DFT results

Al0.8125Ga0.1875Sb/AlAs0.3125Sb0.6875 on InAs(110) / HSE06 with spin–orbit coupling / ΔE_c (AlAs0.3125Sb0.6875 relative to Al0.8125Ga0.1875Sb): -0.0764 eV / ΔE_v (Al0.8125Ga0.1875Sb relative to AlAs0.3125Sb0.6875): 0.252 eV / theoretical energy gap of Al0.8125Ga0.1875Sb: 1.31 eV / theoretical energy gap of AlAs0.3125Sb0.6875: 1.48 eV
PtSeS/Mo0.25W0.75S2 bilayer / r2SCAN+rVV10 with HSE06 band edges (remark: this method failed a lab check: barrier for holes) / ΔE_v (Mo0.25W0.75S2 relative to PtSeS): 0.747 eV
ZrS2 (0001) [P-3m1] grown on CaMg2Bi2 (0001) [P-3m1] / r2SCAN+rVV10 / separation work: 0.654 J/m^2 / shortest interfacial contact distance: 2.56 Å / interface dipole Δ: 1.69 eV
Pbcn V2C(010) on F-43m BP(110) / r2SCAN+rVV10 with HSE06 band edges (remark: this method failed a lab check: a barrier's change between two metals on one substrate) / φ_Bn: 1.52 eV / φ_Bp: 0.427 eV
InS (space group Pnnm) / DFT-r2SCAN / net magnetic moment μ: 0.00 μB per atom
TmAu (110) [Pm-3m] grown on AlSb (110) [F-43m] / r2SCAN+rVV10 / shortest interfacial contact distance: 2.57 Å / interface dipole Δ: -0.839 eV
Ta (110) [Im-3m] grown on ZrGeTe4 (010) [Cmc2_1] / r2SCAN+rVV10 (remark: this method failed a lab check: work of separation) / separation work: 2.06 J/m^2
Fm-3m ScSe(100) on Pnma Ca2GeO4(010) / r2SCAN+rVV10 with HSE06 band edges (remark: this method failed a lab check: a barrier's change between two metals on one substrate) / φ_Bn: 0.632 eV / φ_Bp: 4.82 eV
NdOCl (001) [P4/nmm] on a MoSe2 (0001) [P6_3/mmc] substrate / r2SCAN+rVV10 with HSE06 band edges (remark: 4f levels left out) / ΔE_v (NdOCl relative to MoSe2): -2.61 eV / ΔE_c (NdOCl relative to MoSe2): 1.93 eV
RbLuS2 (0001) [R-3m] grown on Bi2O2S (021) [Pnnm] / r2SCAN+rVV10 / separation work: 0.631 J/m^2 / shortest interfacial contact distance: 2.91 Å / interface dipole Δ: -2.27 eV
P63/mcm Zr5Si3(10-10) on Pm-3m FeCo(110) / r2SCAN+rVV10 / separation work: 4.19 J/m^2 / shortest interfacial contact distance: 2.42 Å / contact potential across the interface: -0.592 eV
Pm-3m AuZn(100) on Ibam Ba2ZnBi2(010) / r2SCAN+rVV10 with HSE06 band edges (remark: this method failed a lab check: a barrier's change between two metals on one substrate) / φ_Bn: 0.131 eV / φ_Bp: -0.0993 eV
Hf3Al3C5 (0001) [P6_3/mmc] grown on MnF2 (101) [P4_2/mnm] / r2SCAN+rVV10 (remark: this method failed a lab check: work of separation) / separation work: 2.08 J/m^2
LiC (011) [Immm] grown on BaF2 (110) [Fm-3m], fit 2 / r2SCAN+rVV10 / separation work: 0.528 J/m^2 / shortest interfacial contact distance: 1.86 Å / interface dipole Δ: 1.26 eV
Ba3P14 (010) [P2_1/c] on a MoSe2 (0001) [P6_3/mmc] substrate, fit 2 / r2SCAN+rVV10 with HSE06 band edges / ΔE_v (Ba3P14 relative to MoSe2): -0.528 eV / ΔE_c (Ba3P14 relative to MoSe2): 0.505 eV
SrSi6N8 (100) [Imm2] on a SnSe (010) [Cmcm] substrate / r2SCAN+rVV10 with HSE06 band edges / ΔE_v (SrSi6N8 relative to SnSe): -2.67 eV / ΔE_c (SrSi6N8 relative to SnSe): 1.29 eV